| formula | symmetry | method | energy above hull [meV/atom] | cohesive energy [eV/atom] | density [g/cm³] | formation energy with spin-orbit coupling [eV/atom] |
|---|---|---|---|---|---|---|
| Ba7Ti2Ta4O21 | R-3m | DFT-r2SCAN | 2 | 6.73 | 7.37 | -3.339 |